Simulation summary

At the r2SCAN level, YPt7Sb2 (space group I4/mmm, no. 139) shows a mean atomic volume of 18.5 Å³/atom.

At the r²SCAN+U level, SrFeP2O7 (space group P2_1/c, no. 14) shows a maximum atomic magnetic moment μ_max of 3.40 μB, a spontaneous magnetization of 0.00 T and an energy gain of the FM state over the most stable alternative spin configuration of -1 meV per magnetic atom.

According to r2SCAN, Zr10Sn3Sb3 (space group P-62m, no. 189) has a bulk elastic modulus of 108 GPa.

According to r²SCAN+rVV10, the (001) surface plane of ZrSiSe (space group P4/nmm, no. 129) has an E_vac − E_F of 4.89 eV.

At the r²SCAN0 level, SrP2O6 (space group P2_1/c, no. 14) shows a clamped-ion dielectric permittivity ε(∞) of 2.38.

At the r²SCAN+rVV10, with HSE06's ε∞ level, BaFeF4 (space group Cmc2_1, no. 36) shows a frequency of the highest optical mode at the Γ point (LO–TO splitting included) of 539 cm-1.

According to MPB, on r²SCAN with the gap of HSE06, 1:2 ordered perovskite Ba3MgNb2O9 has a minimum waveguide pitch (two guides, λ = 450 nm) of 689 nm.

At the r²SCAN+rVV10 level, Tm3S4 (space group Cmmm, no. 65) shows a polarization contrast in reflectance at 633 nm of 12 points, a mean imaginary relative permittivity ε″ due to interband transitions in the 800–2500 nm range of 0.1, a ⟨σ_abs⟩/V over the 700–1350 nm band for a small sphere in H₂O of 30.3 μm² per μm³ and a ⟨σ_abs⟩/V over the 400–700 nm band for a small sphere in H₂O of 2.8 μm² per μm³.

At the Boltzmann equation in r²SCAN, with Mg's mass set to 3 level, Li4Sr2MgSi2N6 (space group C2/m, no. 12) (temperature: 300, mass of: Mg, mass: 3.0) shows a coherence fraction κ_C/(κ_P + κ_C) at 300 K from r2SCAN BTE calculations with one element's mass modified of 16.00 %, a four-phonon contribution to the total scattering rate of heat-carrying phonons at 300 K with one element's mass modified (BTE, r2SCAN) of 10.0 %, a κ-weighted median phonon MFP at 300 K with mass substitution on one element (Boltzmann transport, r2SCAN meta-GGA) of 15.4 nm, a BTE-calculated LTC along the a axis at 300 K using r2SCAN with one element assigned a different mass of 3.06 W/(m K), a b-axis lattice thermal conductivity at 300 K (BTE, r2SCAN) with the atomic mass of one element changed of 2.27 W/(m K) and a r²SCAN Boltzmann transport lattice thermal conductivity κ_lat along c at 300 K with an artificial mass for one element of 3.06 W/(m K).

According to r²SCAN+D4, Bi2Se2S (space group R-3m, no. 166) has a net magnetic moment μ of 0.00 μB per atom.

At the a device simulation on DFT inputs level, Na2HgSnSe4 (space group I-4) (wavelength: 470, thickness: 500, diameter: 20, bias: 1.2, gap: HSE06, bands: semilocal, electron mobility: 150) (remark: with an input set by hand) shows a μ_n (photodiode) of 150.0 cm2/V·s.

According to r2SCAN, antiperovskite Nd3PbN (space group Pm-3m, no. 221) (non-spin-polarized) has an E_form of -1.04 eV per atom.

According to r2SCAN, the (011) surface plane of Ti3PtN (space group Cmcm, no. 63) has an E_vac − E_F of 3.85 eV.

According to r²SCAN, from the optical spectrum, Pt2MnSi (space group Pmmm, no. 47) has a plasma frequency of the conduction electrons of 4.04 eV.

According to r²SCAN+DMFT at 600 K with no U on the anions, Ni2Ge3O8 (space group C2/m, no. 12) has a solar absorptance α_s of the 200 nm insulating film (DMFT) of 2 % and an optical absorption coefficient α at λ = 633 nm (DMFT) of 0.0 per μm.

According to r²SCAN+rVV10, the (11-22) surface plane of BaSn2 (space group P-3m1, no. 164) has a surface energy of 0.63 J m⁻².

According to r²SCAN+DMFT at 600 K with J = 1.2 eV and a fixed double counting, Ti2MnFe3 (space group P6_3/mmc, no. 194) (j: 1.2, double counting: fixed, bands: r2scan, kelvin: 600) has a relative change in ρ at one-tenth of the assumed scattering rate of 2 %, a paramagnetic PF (DMFT, 600 K) of 0.0 μW/(cm K²) and an electronic thermal conductivity κ_e in the paramagnetic state at 600 K from DMFT of 10.7 W/(m K).

According to r2SCAN, the (221) surface of L12 YPt3 (space group Pm-3m) has an E_vac − E_F of 4.06 eV.

According to r²SCAN+U, Ag2CuCoO4 (space group P2/m) has a maximum atomic magnetic moment μ_max of 0.94 μB, a spontaneous magnetization of 0.00 T and an energy gain of the FM state over the most stable alternative spin configuration of -36 meV per magnetic atom.

According to r2SCAN, CaP2 (space group I4_122, no. 98) has a density ρ of 1.99 g/cm3, an energy relative to competing phases of 263 meV per atom and an atomization energy per atom of 3.64 eV per atom.

According to optB88-vdW, K2SrAu4 (space group R-3m, no. 166) has an E_form of -0.56 eV per atom.

At the r2SCAN level, LiGe3SbTe5 (space group Cm, no. 8) (temperature: 300) shows a c-axis lattice thermal conductivity at 300 K from the Boltzmann transport equation with r2SCAN of 0.74 W/(m K).

At the HSE06 level, Li3FeAl2O6 (space group C2/m, no. 12) shows a calculated minimum direct energy gap of 3.84 eV, a density ρ of 3.75 g/cm3 and an energy relative to competing phases of 25 meV per atom.

At the HSE06 level, wurtsalt ZnZrN2 (temperature: 300) shows a κ_L along the highest-κ_L direction (BTE, HSE06, 300 K) of 9.47 W/(m K), a HSE06-BTE average κ_lat at 300 K with no isotope scattering of 9.49 W/(m K), a fractional four-phonon scattering rate Γ_4/Γ_tot of heat-carrying phonons at 300 K from the HSE06 Boltzmann transport equation (BTE) of 9.0 %, a cutoff MFP giving half of the total lattice thermal conductivity at 300 K by the BTE with the HSE06 hybrid functional of 23.1 nm, a phonon thermal conductivity along a at 300 K from the BTE with HSE06 force constants of 9.47 W/(m K) and a b-axis lattice thermal conductivity at 300 K (HSE06, phonon BTE) of 9.47 W/(m K).